When Zr2PdGe2 in P4/mbm is calculated with v2-sregTM, the calculated band gap is 0.0 eV.
We ran HSE06 on the (110) surface of disodium peroxide in Cmce, #64 (6.4 Å film) and found that its calculated band gap is 3.1 eV.
When the (001) surface of InHBr in C2/m (13.4 Å film) is calculated with HSE03, the calculated band gap is 2.8 eV.
We ran PBEsol on the (11-20) surface of NiPt<sub>2</sub>Ru<sub>3</sub> in P3m1, #156 (5.4 Å film) and found that its calculated band gap is 0.0 eV.
We ran DD-RSH-CAM on MgSn<sub>2</sub>O<sub>3</sub> in Pmn2<sub>1</sub>, #31 and found that its calculated band gap is 2.4 eV.
When the (11-20) surface of CdKSbCl<sub>6</sub> in P312, #149 (3.4 Å film) is calculated with r2SCAN, the calculated band gap is 2.7 eV.
We ran HSE06 on Ba<sub>4</sub>GeBr<sub>4</sub> in P-1, #2 and found that its calculated band gap is 0.9 eV.
We ran HSE12s on the (110) surface of CoIrTiSi in F-43m, #216 (8.3 Å film) (remark: not the ground state; doubtful) and found that its calculated band gap is 0.0 eV.
We ran HSE03 on the (110) surface of Ca2CdSb2 in Pnma (7.7 Å film) and found that its calculated band gap is 0.8 eV.
We ran HSE06 on BiLi<sub>3</sub>O<sub>4</sub> in I-43m, #217 and found that its calculated band gap is 2.9 eV.
When a (100) slab of Th<sub>2</sub>NSbO (about 10 Å thick, with Zr for the outermost Th) is calculated with HSE06, the calculated band gap is 0.0 eV.
When the (11-20) surface of nickel(III) fluoride in R-3, #148 (7.2 Å film) is calculated with HISS (remark: doubtful: the result may owe much to the strain of another method's geometry), the calculated band gap is 2.9 eV.
In experiments on GaS (phase not stated), the band gap is 2.5 eV (indirect, bulk). When gallium monosulfide in Cmcm, #63 is calculated with GW (G0W0 from PBEsol), the calculated band gap is 2.2 eV.
When K<sub>2</sub>SiAs<sub>2</sub> in Ibam, #72 is calculated with HSE06, the calculated band gap is 1.7 eV.
When the (100) surface of SnInAu<sub>2</sub> in Pmmn, #59 (6.4 Å film) is calculated with HSEsol, the calculated band gap is 0.0 eV.
We ran HSE06 on the (100) surface of LaRh2P2 in P4/nmm (12.5 Å film) and found that its calculated band gap is 0.0 eV.
When the (100) surface of MoGaO<sub>4</sub>F in P4/nmm, #129 (6.8 Å film) is calculated with HSE06, the calculated band gap is 5.1 eV.
When the (010) surface of MoRhP in Pnma (3.9 Å film) is calculated with HSE06, the calculated band gap is 0.0 eV.
When a (10-10) slab of Au<sub>3</sub>Rh<sub>2</sub>Y<sub>3</sub> (about 12 Å thick (on the ordered crystal's own axes), with Pd for the outermost Rh) is calculated with BEEF-vdW, the calculated band gap is 0.0 eV.
We ran HSEsol on CaBa<sub>3</sub> in P-6m2, #187 and found that its calculated band gap is 0.0 eV.
We ran HSE06 on the (110) surface of Rh<sub>3</sub>MnTi<sub>4</sub> in P4/mmm, #123 (8.4 Å film) and found that its calculated band gap is 0.0 eV.
When ZnLi<sub>4</sub>N<sub>2</sub> in C2/m, #12 is calculated with HSE06, the calculated band gap is 2.1 eV.
When the (11-20) surface of RhLiRb<sub>2</sub>Br<sub>6</sub> in P-3m1, #164 (14.5 Å film) is calculated with MS1, the calculated band gap is 2.0 eV.
When TiZr<sub>3</sub>As<sub>4</sub> in P3m1, #156 is calculated with HSE06, the calculated band gap is 0.0 eV.
We ran HSE12s on the (10-11) surface of Ca5Pb3 in P63/mcm (13.0 Å film) and found that its calculated band gap is 0.0 eV.
When IrRuO<sub>4</sub> in I4<sub>1</sub>md, #109 is calculated with HSEsol+SOC, the calculated band gap is 0.0 eV.
We ran r2SCAN+SOC on the (10-10) surface of In<sub>3</sub>PdCa<sub>3</sub>Ge<sub>2</sub> in P-62m, #189 (12.6 Å film) and found that its calculated band gap is 0.0 eV.
We ran HSEsol on Ta2WMo3N4 in P4mm and found that its calculated band gap is 0.0 eV.
When the (110) surface of CrWNb<sub>2</sub>C<sub>2</sub> in P4mm, #99 (11.1 Å film) is calculated with HSE06, the calculated band gap is 0.0 eV.
We ran HSE06 on Mg<sub>2</sub>Hg<sub>3</sub>S<sub>4</sub>Se in Imm2, #44 and found that its calculated band gap is 0.0 eV.
We ran HSE06 on a (100) slab of Zn<sub>5</sub>Ir<sub>2</sub>La<sub>5</sub> (about 12 Å thick (on the ordered crystal's own axes)) and found that its calculated band gap is 0.0 eV.
We ran PBEsol on the (100) surface of Cs2PdH4 in P42/mnm (15.3 Å film) and found that its calculated band gap is 2.8 eV.